DFT results

LaIrGe3 in I4mm / DFT (PBEsol) / density of states within about 0.2 eV of the Fermi energy 0.296 states/eV per atom
Ta2VSiC4 in No. 156, using the Ta2NbSiC4 cell parameters / DFT (PBEsol) / density of states within about 0.2 eV of the Fermi energy 0.567 states/eV per atom
Sc2CdSi2 in No. 127 / WC / density of states within about 0.2 eV of the Fermi energy 0.347 states/eV per atom
RhNiAg4 in No. 47, using the RhPdAg4 cell parameters / DFT (PBEsol) / density of states within about 0.2 eV of the Fermi energy 0.844 states/eV per atom / maximum local spin moment 0.529 Bohr magnetons
YPd5Te in No. 123 / vdW-DF3-opt2 / density of states within about 0.2 eV of the Fermi energy 0.419 states/eV per atom
HgSnSTe in No. 12 / r2SCAN meta-GGA / density of states within about 0.2 eV of the Fermi energy 0.302 states/eV per atom
ordered Zr0.5Ti0.5Te2 in No. 12 / DFT-LDA / density of states within about 0.2 eV of the Fermi energy 0.412 states/eV per atom
MoAs2 in No. 12, +3% [001] uniaxial strain / DFT-LDA / density of states within about 0.2 eV of the Fermi energy 0.338 states/eV per atom
WPtS3Se in P3m1 / r²SCAN+SOC / density of states within about 0.2 eV of the Fermi energy 0.155 states/eV per atom
TiNbNi2Zn2 in No. 164 / DFT (PBEsol) / density of states within about 0.2 eV of the Fermi energy 0.430 states/eV per atom
IrAgCu3 in Cm, +1.2% biaxial strain in the (001) plane / HSE12s / density of states within about 0.2 eV of the Fermi energy 0.416 states/eV per atom / energy relative to the unstrained structure 3.991 meV/atom / average of the two in-plane principal stresses (tension taken as positive) 3.617 GPa
LaTiPt2Zn in No. 119, (100) in-plane biaxial strain of +2.25% / r²SCAN+SOC / density of states within about 0.2 eV of the Fermi energy 0.888 states/eV per atom